First-principles data

Copper replacing lead (CuPb) in PbNi3SnS2 [R-3m] (1 in every 4 substituted) was studied in PET-OMAD-S (machine-learned potential), where its energy of substitution equals 1.03 eV.
Indium replacing aluminum (InAl) (12-fold site) in IrCuAl2 [Cmme] (at a (010) biaxial strain of +1.2% (ordered structure's axes), site fraction 1/16) was studied in MACE-MPA-0 (machine-learned potential), where its energy of substitution equals 1.84 eV.
Within r2SCAN, Zr substituting for V in Hf2V2GeSi [P4mm] (1 in 8) (remark: doubtful: it includes the strain energy of another functional's geometry) is found to have an energy of substitution of 0.61 eV.
Within r2SCAN, copper replacing mercury (CuHg) in wurtzite mercury sulfide [P63mc] (1 in every 18 substituted) (remark: doubtful: it includes the strain energy of another functional's geometry) is found to have an energy of substitution of 0.30 eV.
Phosphorus replacing selenium (PSe) in MoSSe [P-6m2] (1 in every 8 substituted) was studied in LDA (remark: doubtful: it includes the strain energy of another functional's geometry), where its energy of substitution equals 1.26 eV.
Tin replacing titanium (SnTi) in Ti2HfCN2 [I4/mmm] (1 in every 10 substituted) was studied in MACE-MPA-0 (machine-learned potential), where its energy of substitution equals 5.52 eV.
Rhodium replacing platinum (RhPt) in PtSeTe [P3m1] (1 in every 9 substituted) was studied in PET-OMat-S (machine-learned potential) (remark: doubtful: it includes the strain energy of another functional's geometry), where its energy of substitution equals -0.09 eV.
Within PBEsol, aluminum replacing germanium (AlGe) (site 2 of 2) in Ge2Sb2Te5 (GST) [Cm] (1 in every 8 substituted) is found to have an energy of substitution of -0.41 eV.
Within PBE, boron replacing carbon (BC) (site 2 of 2) in Hf2ZrC3 [Immm] (1 in every 15 substituted) is found to have an energy of substitution of 1.21 eV.
Within MACE-MPA-0 (machine-learned potential), tellurium replacing bromine (TeBr) in a sheet of Y2C2IBr (1 in every 4 substituted) is found to have an energy of substitution of 1.62 eV.
Within revTPSS, bromine replacing selenium (BrSe) (site 1 of 2) in Mo2SSe2Te [P3m1] (1 in every 8 substituted) (remark: doubtful: it includes the strain energy of another functional's geometry) is found to have an energy of substitution of 0.96 eV.
Vanadium replacing tungsten in NbWSe4 [P-3m1] (1 in every 6 substituted) was studied in LDA (remark: doubtful: it includes the strain energy of another functional's geometry), where its energy of substitution equals -0.49 eV.
Hf substituting for Ta in TaCuS2 [P63mc] (1 in 8) was studied in revPBE (remark: doubtful: it includes the strain energy of another functional's geometry), where its energy of substitution equals -1.10 eV.
Niobium replacing titanium (NbTi) (site 1 of 3) in Ti3HfCN3 [R3m] (1-in-12 doping, with +4.5% equibiaxial strain parallel to (0001)) was studied in MACE-MPA-0 (machine-learned potential), where its energy of substitution equals 1.37 eV.
Within PET-OMat-S (machine-learned potential), nickel replacing cobalt (NiCo) in half-Heusler MnCoTe (1 in every 8 substituted) is found to have an energy of substitution of -0.04 eV.
Tin replacing zinc (SnZn) (site 2 of 2) in ordered Mg0.2Zn0.8O [I4/mmm] (1 in every 20 substituted) was studied in LDA (remark: doubtful: it includes the strain energy of another functional's geometry), where its energy of substitution equals 2.56 eV.
Germanium replacing gallium (GeGa) (next to 4 Sb) in Ga3AsSb2 [P3m1] (1 in every 12 substituted) was studied in PBE, where its energy of substitution equals 0.84 eV.
Within PBEsol, yttrium replacing calcium (YCa) (next to 1 Ge and 3 Si) in Sr2Ca2SiGe [Pmn21] (1 in every 8 substituted) is found to have an energy of substitution of 0.16 eV.
Germanium replacing bismuth (GeBi) in cubic sodium bismuthide (1 in every 8 substituted) was studied in PBEsol, where its energy of substitution equals 1.72 eV.
Within LDA, gallium replacing silicon (GaSi) in Mg2GeSiO6 [R3] (1 in every 4 substituted) (remark: doubtful: it includes the strain energy of another functional's geometry) is found to have an energy of substitution of 5.22 eV.
Tin replacing gallium (SnGa) (14-fold site) in Li2RhPtGa4 [R-3m] (biaxial ε_∥ = +2% in (0001) ({111} in cubic indices), 1/16 substitution) was studied in vdW-DF-C09 (remark: doubtful: it includes the strain energy of another functional's geometry), where its energy of substitution equals 0.25 eV.
Within MS2, fluorine replacing oxygen (FO) (next to 1 Ga and 3 Zn) in InGaZnO4 (IGZO) [R3m] (1 in every 16 substituted) (remark: doubtful: it includes the strain energy of another functional's geometry) is found to have an energy of substitution of 0.16 eV.
Nitrogen replacing carbon (NC) in Si4GeC3 [P-43m] (1 in every 12 substituted) was studied in PET-OMat-S (machine-learned potential), where its energy of substitution equals -0.60 eV.
Within LAK, chlorine replacing carbon (ClC) in Zr2InC MAX phase (1 in every 8 substituted) (remark: doubtful: it includes the strain energy of another functional's geometry) is found to have an energy of substitution of 1.64 eV.